{"formula": "AgCaSb", "sg": "P6₃mc, No. 186", "xc": "PBEsol", "elastic constant C44 [GPa]": 37.75, "Poisson's ratio (Hill average)": 0.263, "longitudinal speed of sound in a polycrystal [km/s]": 4.048, "transverse speed of sound in a polycrystal [km/s]": 2.295, "elastic Debye temperature [K]": 263.3}